When TiIrCdAl [F-43m] is calculated with AK13, the hole effective mass m_h* harmonically averaged over directions is 0.750 m0.

When Cs3LaIn2S6 [Cm] is calculated with GGA-PBEsol (remark: doubtful), the hole effective mass m_h* harmonically averaged over directions is 1.610 m0.

We ran rMS-RPBEl on Ge6SSeTe4 [P3m1] and found that its hole effective mass m_h* harmonically averaged over directions is 0.344 m0.

We ran GGA-PBEsol on Cu2BiAlOSe3 [P1] (remark: doubtful: it relaxed to a cell whose proportions differ from the given one's by over 8%) and found that its hole effective mass m_h* harmonically averaged over directions is 1.218 m0, its G_VRH is 22.97 GPa, its isotropic Young's modulus in the Voigt–Reuss–Hill (VRH) scheme is 62.14 GPa, its VRH Poisson's ratio is 0.353 and its polycrystalline longitudinal sound velocity is 3.971 km/s.

When K2Na2SSe [P4mm] is calculated with MS2 (remark: doubtful), the hole effective mass m_h* harmonically averaged over directions is 1.549 m0.

We ran r²SCAN+D3(BJ) on InGaAl2Sb4 [Cm] and found that its hole effective mass m_h* harmonically averaged over directions is 0.137 m0.

We ran TASK on InAl4P3As2 [Imm2] and found that its hole effective mass m_h* harmonically averaged over directions is 0.351 m0.

When NaSr2RbCl6 [R3] is calculated with vdW-DF2 (remark: doubtful), the hole effective mass m_h* harmonically averaged over directions is 4.183 m0.